Simulation summary

phonons alone in PBEsol, at 300 K gives ScRhH3 [Cmcm, no. 63] a mean free path of electrons at 300 K of 24.5 nm.
hybrid DFT (HSE06) gives SbAs3S6 [Pc, no. 7] a calculated least direct gap of 2.72 eV.